Computed values

## NbReS4, sheet, +4.8% biaxial strain in its plane
PBE results
computed E_g (direct): 1.182 eV

## Ga2AlP2Sb [No. 44], -1.5% equibiaxial strain in (001)
GLLB-SC results
computed E_g (direct): 1.472 eV

## bromargyrite (AgBr), under 4 GPa pressure
GW (G₀W₀@PBE) results
computed E_g (direct): 3.926 eV
measured: AgBr (phase not stated) at ambient pressure: smallest direct gap = 4.44 eV (4.2 K, exciton peak plus binding energy, optical absorption)

## BaZrO3 [Cmmm], on the lattice of PbZrO3
MS2 results
computed E_g (direct): 3.591 eV
measured: unstrained BaZrO3 (cubic perovskite, Pm-3m): smallest direct gap = 5.3 eV (Gamma-Gamma)